{"formula": "In3ZnPd4Ba2", "sg": "C222, No. 21", "case": "neutral barium vacancy, relative to the pure elements, supercell of 30 atoms", "xc": "HSE06 hybrid DFT", "remark": "doubtful: it includes the strain energy of another functional's geometry", "formation energy [eV]": 2.73}
{"formula": "TiCu2Al", "sg": "P4mm", "case": "neutral Al vacancy (site 2 of 3), 48-atom cell, from the pure elements", "xc": "SevenNet-l3i5 (machine-learned potential)", "formation energy [eV]": 0.85}
{"formula": "Nb5Ta3P8", "sg": "P1, No. 1", "case": "neutral niobium antisite on the tantalum site (site 2 of 2), relative to the pure elements, supercell of 32 atoms", "xc": "DFT (PBEsol)", "formation energy [eV]": -0.15}
{"formula": "CuRuSrO5", "sg": "C2/c, No. 15", "case": "neutral ruthenium antisite on the copper site, relative to the pure elements, supercell of 32 atoms", "xc": "HSE06 hybrid DFT", "remark": "doubtful: it includes the strain energy of another functional's geometry", "formation energy [eV]": -2.78}
{"formula": "Ti6VMoC4", "sg": "R3m", "case": "neutral Ti vacancy (site 1 of 2), 24-atom cell, from the pure elements", "xc": "r2SCAN meta-GGA", "formation energy [eV]": 4.19}
{"formula": "Al2Mg3Se6", "sg": "R3, No. 146", "case": "neutral selenium vacancy (site 1 of 4), relative to the pure elements, supercell of 33 atoms", "xc": "HSE06 hybrid DFT", "remark": "doubtful: it includes the strain energy of another functional's geometry", "formation energy [eV]": 3.98}
{"formula": "Al2PdPtCa", "sg": "P4/nmm, No. 129", "case": "neutral aluminum antisite on the platinum site, relative to the pure elements, supercell of 40 atoms", "xc": "optB86b-vdW", "remark": "doubtful: it includes the strain energy of another functional's geometry", "formation energy [eV]": 2.38}
{"formula": "Sc6Sb2As3Te", "sg": "C2/m, No. 12", "case": "neutral scandium self-interstitial, relative to the pure elements, supercell of 36 atoms", "xc": "HSE06 hybrid DFT", "remark": "doubtful: it includes the strain energy of another functional's geometry", "formation energy [eV]": 3.53}
{"formula": "SnGeSi4N8", "sg": "I-4, No. 82", "case": "neutral germanium self-interstitial, relative to the pure elements, supercell of 28 atoms", "xc": "DFT-LDA", "remark": "doubtful: it includes the strain energy of another functional's geometry", "formation energy [eV]": 6.44}
{"formula": "Bi2Pd4Sr", "sg": "I4/mcm, No. 140", "case": "neutral palladium antisite on the bismuth site, relative to the pure elements, supercell of 28 atoms", "xc": "r2SCAN meta-GGA", "remark": "doubtful", "formation energy [eV]": 0.92}
{"formula": "BeZnTe2", "sg": "P-4m2", "case": "neutral Zn vacancy, 32-atom cell, from the pure elements", "xc": "MACE-MPA-0 (machine-learned potential)", "formation energy [eV]": 1.79}
{"formula": "CaLaSe2", "sg": "P4/mmm", "case": "neutral La vacancy, 32-atom cell, from the pure elements", "xc": "r2SCAN meta-GGA", "formation energy [eV]": 1.90}
{"formula": "AgPd4Sr", "sg": "F-43m, No. 216", "case": "neutral silver vacancy, relative to the pure elements, supercell of 24 atoms", "xc": "DFT (PBEsol)", "formation energy [eV]": 0.87}
{"formula": "CaYAgS3", "sg": "P21/m", "case": "neutral Ca-on-Y antisite, 24-atom cell, from the pure elements", "xc": "HSE06 hybrid DFT", "remark": "doubtful: it includes the strain energy of another functional's geometry", "formation energy [eV]": 2.32}
{"formula": "Pd3As", "sg": "P1", "case": "neutral As-on-Pd antisite (14-fold site), 32-atom cell, Pd-rich", "xc": "DFT (PBEsol)", "formation energy [eV]": 2.85}
{"formula": "Sc2Y2Ge2N", "sg": "I4/mmm, No. 139", "case": "neutral carbon interstitial, relative to the pure elements, supercell of 35 atoms", "xc": "r2SCAN meta-GGA", "formation energy [eV]": 0.90}
{"formula": "Sn2GeSi2", "sg": "P1, No. 1", "case": "neutral tin antisite on the germanium site (next to 2 Si and 2 Sn), relative to the pure elements, supercell of 30 atoms", "xc": "r2SCAN+SOC", "remark": "doubtful: it includes the strain energy of another functional's geometry", "formation energy [eV]": 0.06}
{"formula": "TlIO3", "sg": "R3m, No. 160", "case": "neutral iodine vacancy, relative to the pure elements, supercell of 45 atoms", "xc": "DFT (PBEsol)", "formation energy [eV]": 5.39}
{"formula": "ZnTiN2", "sg": "I-42d", "case": "neutral Zn-on-N antisite, 40-atom cell, from the pure elements", "xc": "r2SCAN meta-GGA", "formation energy [eV]": 6.09}
{"formula": "Ag2Ba2AsSb", "sg": "P-6m2, No. 187", "case": "neutral barium vacancy, relative to the pure elements, supercell of 24 atoms", "xc": "SevenNet-l3i5 (machine-learned potential)", "formation energy [eV]": 3.25}
{"formula": "GaZn2Sc3", "sg": "P4/mmm, No. 123", "case": "neutral scandium antisite on the zinc site, relative to the pure elements, supercell of 24 atoms", "xc": "r2SCAN+D3(BJ)+SOC", "remark": "doubtful: it includes the strain energy of another functional's geometry", "formation energy [eV]": 1.79}
{"formula": "Al2PAs", "sg": "P-4m2, No. 115", "case": "neutral arsenic antisite on the phosphorus site, relative to the pure elements, supercell of 32 atoms", "xc": "WC", "remark": "doubtful: it includes the strain energy of another functional's geometry", "formation energy [eV]": 0.27}
{"formula": "Y8CP3S4", "sg": "R-3m", "case": "neutral Y vacancy (next to 3 P and 3 S), 32-atom cell, from the pure elements", "xc": "OFR2", "remark": "doubtful: it includes the strain energy of another functional's geometry", "formation energy [eV]": 3.43}
{"formula": "Mg3Ag2Ga4Al2", "sg": "P-3m1", "case": "neutral Ga vacancy (10-fold site), 44-atom cell, from the pure elements", "xc": "HSE06 hybrid DFT", "remark": "doubtful: it includes the strain energy of another functional's geometry", "formation energy [eV]": -0.06}